DFT results

Calculations on a (010)-oriented surface of Nb$_4$Ru$_5$Co (C2/m, monoclinic) (8.4 Å slab) with hybrid DFT (HSE06) yield a computed bandgap energy of 0.00 eV.
With DFT-PBEsol, we obtain for Pb$_8$Bi$_4$IBr$_3$ (R-3m, rhombohedral) a DOS near E$_F$ (about ±0.4 eV) of 0.092 states/eV per atom and an alloy formation enthalpy from the R-3m parent compounds Pb$_2$BiI and Pb$_2$BiBr of 3.624 meV atom⁻¹.
With DFT-PBEsol, we obtain for the (001) surface of Mn (Pm-3n) (11.5 Å film) (remark: doubtful) a nearest-neighbor distance averaged over all atoms of 2.227 Å, a film thickness (nucleus to nucleus) of 11.21 Å and a closest atom–atom distance of 2.134 Å.
With DFT (r2SCAN), we obtain for Ag on the Cu site in MnCo$_2$CuN (P2/m, monoclinic) (1 out of 6) (remark: doubtful) a substitution energy E$_{sub}$ of 0.20 eV.
With DFT (r2SCAN), we obtain for Y on the Sc site (site 2 of 3) in Sc$_6$ZnSnN$_8$ (P-42m, tetragonal) (1 out of 12) an a-axis lattice constant of 4.919 Å, a unit-cell parameter c of 9.630 Å, an average distance from the dopant site to its 4 nearest neighbors of 2.228 Å and a relative variation of the volume per atom of 1.527 %.
Calculations on Co$_3$GaAl$_2$ (P4/mmm, tetragonal) with DFT-PBEsol yield an a-axis lattice constant of 2.830 Å, a unit-cell parameter c of 8.471 Å, a mass density of 7.353 g/cm³, a nearest-neighbor distance averaged over all atoms of 2.447 Å and a closest atom–atom distance of 2.445 Å.
With DFT-PBEsol, we obtain for Cd substituting for Si (site 2 of 2) in SiO2 (Ibam) (16.7% Cd) (remark: doubtful: this method may have relaxed the cell to another structure than the given one) an optical reflectance for 589 nm light of 3.729 %, a n at 589 nm of 1.137 and an extinction coefficient k at 589 nm of 0.397.
Calculations on LiYI$_4$ (P2/m, monoclinic) with r2SCAN+D3(BJ) yield an atomic volume of 37.1 A^3/atom.
With DFT (r2SCAN), we obtain for a (010)-oriented surface of Y$_4$CuIn (P2$_1$/m, monoclinic) (13.9 Å slab) a surface energy of 1.15 J/m2.
Calculations on NiAg$_2$Cu$_4$ (Cm, monoclinic) with hybrid DFT (HSE06) yield a computed bandgap energy of 0.00 eV.
Calculations on neutral antisite C on the N sublattice (site 2 of 6) in Hf$_6$ZrCN$_6$ (R3m, rhombohedral) (56-atom simulation cell, with respect to the elemental phases) with PET-OMAD-S (machine-learned potential) yield a formation energy E$_f$ of 1.36 eV.
Calculations on LaPdCuSn2 (P21/m) with AM05 yield a computed bandgap energy of 0.00 eV.
With hybrid DFT (HSE06), we obtain for the (100) surface of K2CuNbSe4 (Fddd) (5.7 Å film) an ionization potential (IP) of 4.49 eV.
With HISS, we obtain for Se substituting for Br (site 1 of 4) in CsTlBr4 (P212121) (3.12% Se) a computed widest gap in the density of states around E$_F$ of 2.457 eV, a computed gap between the highest occupied and lowest unoccupied levels of 2.457 eV, a net magnetic moment of the simulation cell (spin only) of 1 μB and a maximum local spin moment of 0.621 μB.
Calculations on a (010)-oriented surface of YNbO$_4$ (P2/c, monoclinic) (16.2 Å slab) with hybrid DFT (HSE06) yield an E$_{vac}$ − E$_{CBM}$ of 3.39 eV.
With MS-B86bl, we obtain for a (010)-oriented surface of InGaPSb (Cm, monoclinic) (6.3 Å slab) an E$_{vac}$ − E$_{CBM}$ of 4.49 eV.
Calculations on a neutral Pd vacancy (site 3 of 3) in La2Pd4GeAs3 (P-4m2) (30-atom cell) with HSE12s yield a DOS near E$_F$ (about ±0.4 eV) of 0.368 states/eV per atom.
With DFT-PBEsol, we obtain for a neutral Sn vacancy (next to 6 Ca and 3 Sr) in SrCaSn (P31m, trigonal) (calculated in a cell of 27 atoms) (remark: doubtful) a net magnetic moment of the simulation cell (spin only) of 0.489 μB and a maximum local spin moment of 0.008 μB.
With r2SCAN+D3(BJ), we obtain for Bi substituting for Si in InSiTe3 (P-31m) (16.7% Bi) an a-axis lattice constant of 7.171 Å, a unit-cell parameter c of 7.207 Å, an average distance from the dopant site to its 4 nearest neighbors of 2.859 Å and a relative variation of the volume per atom of 2.670 %.
Calculations on a freestanding sheet of InAlS$_3$ (C2/m, monoclinic) (1L) with HSE06+D3 yield an E$_{vac}$ − E$_{CBM}$ of 4.83 eV.
Calculations on the (110) surface of NpS (Fm-3m) (9.6 Å film) with DFT-PBEsol yield a net magnetization of 2.05 Bohr magnetons per atom.
With DFT (r2SCAN), we obtain for a Nb substitutional on Mo in double perovskite Ba₂CoMoO₆ (1/4 substitution) a DOS near E$_F$ (about ±0.4 eV) of 0.274 states/eV per atom, a spin polarisation near the Fermi level of -99.74 %, a net magnetic moment of the simulation cell (spin only) of 13 μB and a maximum local spin moment of 2.834 μB.
Calculations on CaAg$_3$In (I4mm, tetragonal) with DFT (r2SCAN) yield a formation enthalpy of -0.19 eV per atom.
With hybrid DFT (HSE06), we obtain for a neutral F vacancy in AcCN2F (P21/m) (40-atom cell, from the pure elements) a formation energy E$_f$ of 6.34 eV.
Calculations on a (100)-oriented surface of SrMgPtGa$_2$ (Imm2, orthorhombic) (4.4 Å slab) with DFT-PBEsol yield a work function φ of 2.87 eV.
Calculations on N on the S site (next to 3 Ge) in SnGe$_6$S$_3$Te$_4$ (Cm, monoclinic) (1 out of 6) with DFT-PBEsol yield a substitution energy E$_{sub}$ of 1.59 eV.
Calculations on a (110)-oriented surface of Ti$_5$Se$_4$ (I4/m, tetragonal) (6.8 Å slab) with HSE03 (remark: doubtful: it includes the strain energy of another functional's geometry) yield a surface energy of 0.52 J/m2.
With DFT (r2SCAN), we obtain for a (100)-oriented surface of Na$_2$SrCoO$_4$ (I-4, tetragonal) (8.5 Å slab) an E$_{vac}$ − E$_{CBM}$ of 5.00 eV.
With DFT-PBEsol, we obtain for the (11-20) surface of TiZnGa (P-6m2) (16.7 Å film) a work function φ of 4.65 eV.
Calculations on a neutral As-on-P antisite (site 4 of 5) in In3Al3P5As (Pmm2) (24-atom cell, from the pure elements) with rSCAN (remark: doubtful: it includes the strain energy of another functional's geometry) yield a formation energy E$_f$ of 0.14 eV.
With hybrid DFT (HSE06), we obtain for a (11-20) film of FePt2Au (about 8 Å thick, with Cu for the outermost Au) a work function φ of 4.63 eV.
With mBEEF, we obtain for Y$_2$IrSi (C2, monoclinic) a DOS near E$_F$ (about ±0.4 eV) of 0.679 states/eV per atom.